First-principles data

Calculations on AlGa<sub>2</sub>N<sub>2</sub>As in Imm2 with SevenNet-0 (machine-learned potential) (remark: without LO-TO splitting) yield a highest zone-center phonon of 504 cm⁻¹.

With DFT-PBEsol, we obtain for ZnSnO3 in C2/m a formation energy of -1.59 eV per atom.

Calculations on LaK<sub>2</sub>CsI<sub>6</sub> in R3 with SevenNet-0 (machine-learned potential) yield a shear modulus (Hill average) of 1.47 GPa, a Young's modulus (Hill average) of 4.11 GPa, an elastic constant C11 of 9.00 GPa, an elastic constant C12 of 6.57 GPa, an elastic constant C13 of 6.17 GPa and an elastic constant C33 of 7.58 GPa.

Calculations on ZrInAl2 in P4/mmm with DFT-PBEsol yield an elastic constant C33 of 168.8 GPa, an elastic constant C44 of 54.78 GPa, a Drude plasma energy (mean over directions) of 6.385 eV, a Drude plasma energy (in the basal plane) of 6.292 eV, a Drude plasma energy (along c) of 6.567 eV and a resistivity times mean free path, ρλ (mean over directions) of 9.651 10⁻¹⁶ Ω m².